Calculated properties

At the PBEsol ΔSCF on r²SCAN+rVV10 geometries level, a C atom (bonded to H, 2 C and Mg; C-C 1.42 Å, C-Mg 2.33 Å; one of 5 alike) of intact adsorbed MgCp2 on dehydrated a-SiO2 (strained, exposed Si sites, 1.4 free OH nm⁻²) (coverage 0.69 × 10¹⁴ cm⁻²) (remark: not checked against measurements; one small patch, and a learned potential made the glass; the surface is metastable, as it has a lower form; partly dissociated, with a bond stretched by over 18%; at best metastable, as a reacted form is lower) shows a chemical shift of the C 1s binding energy against C with H, 2 C and Mg neighbours in magnesocene vapour of 0.25 eV. According to HSE06 ΔSCF on r²SCAN+rVV10 geometries, a C atom (in CH3; bonded to 3 H, and to Ti of the surface) of the adsorbed product of the step InMe3 → InMe2* + Me* on bare r-TiO2(110) (rutile phase) (coverage 0.87 × 10¹⁴ cm⁻²) (remark: not checked against measurements; the product may have lower forms) has a C 1s core-level shift (CLS) referenced to C with 3 H and one In as bonded neighbors in the free TMIn molecule of -0.71 eV. At the HSE06 ΔSCF on r²SCAN+rVV10 geometries level, a C atom (in C2H6N; bonded to 3 H and N, and to La of the surface; C-N 1.47 Å, C-surface La 3.06 Å) of the adsorbed product of the step Hf(NMe2)4 → Hf(NMe2)3* + NMe2* on clean (0001) surface of hexagonal La2O3 (coverage 0.83 × 10¹⁴ cm⁻²) (remark: not checked against measurements; the product may have lower forms; a little less sure, as it converged slowly) shows a core-level C 1s binding-energy shift relative to C bonded to 3 H and N in gaseous Hf(NMe2)4, a mean over 8 such atoms of -1.07 eV. According to r²SCAN ΔSCF on r²SCAN+rVV10 geometries, a C atom (bonded to 3 H and N; one of 8 alike) of intact adsorbed Hf(NMe2)4 on hydroxylated monoclinic HfO2(-111), with 2.3 terminal OH and 2.3 bridging OH per nm² (coverage 0.76 per nm²) (remark: not checked against measurements; at best metastable, as a reacted form is lower) has a core-level C 1s binding-energy shift relative to C bonded to 3 H and N in gaseous Hf(NMe2)4, a mean over 8 such atoms of -0.70 eV, an initial-state C 1s chemical shift relative to C bonded to 3 H and N in gaseous Hf(NMe2)4, averaged over 8 such sites of 0.34 eV and a final-state part of the C 1s binding-energy shift vs. the mean of 8 C atoms bonded to 3 H and N in gas-phase Hf(NMe2)4 of -1.04 eV.